{"compound": "Nb₅B₂P", "space_group": "I4/mcm", "system": "selenium substitutional on phosphorus (Se_P), with 12.5% selenium", "method": "DFT-PBEsol", "average DOS within approximately ±0.4 eV of the Fermi level [states/eV per atom]": 0.302}
{"compound": "ScAu4", "space_group": "I4/m", "method": "DFT-r2SCAN", "average DOS within approximately ±0.4 eV of the Fermi level [states/eV per atom]": 0.263, "Hill shear modulus [GPa]": 44.96, "Young's modulus E in the Hill approximation [GPa]": 122.1, "C11 [GPa]": 183.8, "C12 [GPa]": 119.9, "C13 [GPa]": 125.1}
{"compound": "Pd₂Au₇", "space_group": "P3̄1m", "method": "rMS-RPBEl", "average DOS within approximately ±0.4 eV of the Fermi level [states/eV per atom]": 0.391}
{"compound": "YSc₂N", "space_group": "R3̄m", "system": "neutral vacancy on the yttrium sublattice (V_Y), 36-atom supercell", "method": "DFT-r2SCAN", "average DOS within approximately ±0.4 eV of the Fermi level [states/eV per atom]": 0.914}
{"compound": "Zn₂Al₃", "space_group": "P3̄m1", "system": "nickel substitutional on aluminum (Ni_Al) (next to 6 Al and 6 Zn), 1/21 substitution", "method": "DFT-HSE06", "average DOS within approximately ±0.4 eV of the Fermi level [states/eV per atom]": 0.348}
{"compound": "MgCu₂O₃", "space_group": "Pmmn", "system": "bismuth substitutional on copper (Bi_Cu), with 25% bismuth", "method": "r2SCAN+D3(BJ)+SOC", "average DOS within approximately ±0.4 eV of the Fermi level [states/eV per atom]": 0.347}
{"compound": "Zr₃Ta₃Al₂C₄", "space_group": "P3m1", "system": "neutral vacancy on the zirconium sublattice (V_Zr) (site 1 of 3), 36-atom supercell", "method": "HISS", "average DOS within approximately ±0.4 eV of the Fermi level [states/eV per atom]": 0.260}
{"compound": "Co₂AlSi", "space_group": "Fm3̄m", "system": "neutral silicon on the cobalt site (Si_Co), 32-atom supercell", "method": "HISS", "average DOS within approximately ±0.4 eV of the Fermi level [states/eV per atom]": 0.147, "spin polarization near the Fermi level [%]": 8.40, "net spin magnetization integrated over the cell [μ_B]": 13.55, "maximum spin magnetic moment on a single atom [μ_B]": 1.236}
{"compound": "Ti₄Co₇Ge₆", "space_group": "Im3̄m", "method": "DFT (LDA)", "average DOS within approximately ±0.4 eV of the Fermi level [states/eV per atom]": 0.754}
{"compound": "BaSr2Cu", "space_group": "R3m", "method": "mBEEF", "average DOS within approximately ±0.4 eV of the Fermi level [states/eV per atom]": 1.012}
{"compound": "RuNiGaAl", "space_group": "Pmmm", "system": "neutral nickel on the aluminum site (Ni_Al), 32-atom supercell", "method": "DFT-HSE06", "average DOS within approximately ±0.4 eV of the Fermi level [states/eV per atom]": 0.206}
{"compound": "ZrTi₂MoZn₂", "space_group": "Cmmm", "method": "DFT-PBEsol", "average DOS within approximately ±0.4 eV of the Fermi level [states/eV per atom]": 0.820, "Hill shear modulus [GPa]": 41.38, "Young's modulus E in the Hill approximation [GPa]": 112.3, "highest Gamma-point phonon wavenumber of the calculated cell [cm^-1]": 253.9, "Ti₃MoZn₂–Zr₃MoZn₂ mixing energy (Cmmm endmembers as reference) [meV/atom]": 41.87, "ν (Hill average)": 0.357}
{"compound": "MnPdNiGa", "space_group": "I4̄m2", "system": "silicon substitutional on gallium (Si_Ga), with 20% silicon", "method": "DFT-r2SCAN", "average DOS within approximately ±0.4 eV of the Fermi level [states/eV per atom]": 0.386, "spin polarization near the Fermi level [%]": -5.79, "net spin magnetization integrated over the cell [μ_B]": 22.56, "maximum spin magnetic moment on a single atom [μ_B]": 3.942}
{"compound": "RuIr3", "space_group": "P4/mmm", "method": "OFR2", "average DOS within approximately ±0.4 eV of the Fermi level [states/eV per atom]": 0.925}
{"compound": "Ta₅Nb₆Pd", "space_group": "Immm", "method": "r2SCAN+D3(BJ)", "average DOS within approximately ±0.4 eV of the Fermi level [states/eV per atom]": 0.961}
{"compound": "FeSi", "space_group": "Pm3̄m", "system": "rhenium substitutional on iron (Re_Fe), 1/16 substitution", "method": "DFT-HSE06", "average DOS within approximately ±0.4 eV of the Fermi level [states/eV per atom]": 0.082}
{"compound": "TaSnPt2Se8", "space_group": "Pm", "system": "neutral Ta-on-Pt antisite (site 1 of 2), 24-atom cell", "method": "rVV10", "average DOS within approximately ±0.4 eV of the Fermi level [states/eV per atom]": 0.361}
{"compound": "Ti6IrCu", "space_group": "Pm-3", "method": "DFT-r2SCAN", "average DOS within approximately ±0.4 eV of the Fermi level [states/eV per atom]": 1.254}
{"compound": "Ba₂Pd₄As₃Bi", "space_group": "C222", "method": "r2SCAN+SOC", "average DOS within approximately ±0.4 eV of the Fermi level [states/eV per atom]": 0.528}
{"compound": "CdCu5As2S6Se2", "space_group": "P1", "system": "close pair", "method": "HISS", "average DOS within approximately ±0.4 eV of the Fermi level [states/eV per atom]": 0.165}
{"compound": "MgPt₂Zn₂Ga₂", "space_group": "R3̄m", "system": "nickel substitutional on platinum (Ni_Pt), 1/8 substitution", "method": "DFT-r2SCAN", "average DOS within approximately ±0.4 eV of the Fermi level [states/eV per atom]": 0.258}
{"compound": "CaMgGa₂", "space_group": "P4/mmm", "system": "silver substitutional on magnesium (Ag_Mg), 1/8 substitution", "method": "DFT-HSE06", "average DOS within approximately ±0.4 eV of the Fermi level [states/eV per atom]": 0.279}
{"compound": "Si₄C₃Ge", "space_group": "Pmn2₁", "system": "neutral vacancy on the silicon sublattice (V_Si) (next to 3 C and 1 Ge), 32-atom supercell", "method": "HSE12s", "average DOS within approximately ±0.4 eV of the Fermi level [states/eV per atom]": 0.089}
{"compound": "BaSr₂SnN", "space_group": "P2/m", "method": "DFT-PBEsol", "average DOS within approximately ±0.4 eV of the Fermi level [states/eV per atom]": 0.892}
{"compound": "CoNi", "space_group": "P6̄m2", "method": "BEEF-vdW", "average DOS within approximately ±0.4 eV of the Fermi level [states/eV per atom]": 1.186, "spin polarization near the Fermi level [%]": -74.60, "maximum spin magnetic moment on a single atom [μ_B]": 1.756, "measured": "CoNi (Fm-3m): ordered moment 1.8 μB (for Co, neutron diffraction)"}
{"compound": "Au₃GaAl₂", "space_group": "P2₁/m", "system": "neutral gold on the gallium site (Au_Ga), 24-atom supercell", "method": "r2SCAN+D3(BJ)+SOC", "average DOS within approximately ±0.4 eV of the Fermi level [states/eV per atom]": 0.271}
{"compound": "MoCrC₂", "space_group": "P6₃/mmc", "system": "vanadium substitutional on chromium, 1/8 substitution", "method": "DFT-PBEsol", "average DOS within approximately ±0.4 eV of the Fermi level [states/eV per atom]": 0.586}
{"compound": "Sc₂Fe₃Ir", "space_group": "P6₃/mmc", "method": "DFT-HSE06", "remark": "doubtful: the run may have ended in a false, metastable or unconverged electronic or spin state", "average DOS within approximately ±0.4 eV of the Fermi level [states/eV per atom]": 0.409, "maximum spin magnetic moment on a single atom [μ_B]": 3.184}
{"compound": "TaCoNiSi₃", "space_group": "R3m", "system": "aluminum substitutional on silicon (Al_Si) (next to 3 Co and 1 Ni), 1/12 substitution", "method": "DFT (LDA)", "average DOS within approximately ±0.4 eV of the Fermi level [states/eV per atom]": 0.234}
{"compound": "Mg4La2IrCu", "space_group": "Amm2", "method": "vdW-DF-cx", "average DOS within approximately ±0.4 eV of the Fermi level [states/eV per atom]": 0.611}
{"compound": "W₄Mo₃", "space_group": "R3m", "system": "neutral vacancy on the tungsten sublattice (V_W) (next to 1 Mo and 7 W), 28-atom supercell", "method": "r2SCAN-L", "average DOS within approximately ±0.4 eV of the Fermi level [states/eV per atom]": 0.543}
{"compound": "Ta4CoP", "space_group": "P4/mcc", "method": "BEEF-vdW", "average DOS within approximately ±0.4 eV of the Fermi level [states/eV per atom]": 0.734}